| compound | symmetry | case | theory | remark | maximum eigenvalue of the atom's 3×3 on-site Hessian block (all other atoms frozen) [eV/Å²] | intermediate principal value of the onsite force-constant tensor Φii (all other atoms clamped) [eV/Å²] | minimum principal value of the onsite force-constant tensor Φii (all other atoms clamped) [eV/Å²] | harmonic zero-point energy difference (H minus D) [meV] |
|---|---|---|---|---|---|---|---|---|
| tetragonal TiSrO3 | I4/mcm | H_i, charge +1, C1 but nearly C2v symmetry, atom: the defect's H, with 1 O, 2 Ti and 2 Sr as neighbours | r2SCAN | the perfect host has unstable modes in r2SCAN | 45.6 | 3.31 | 1.77 | 90 |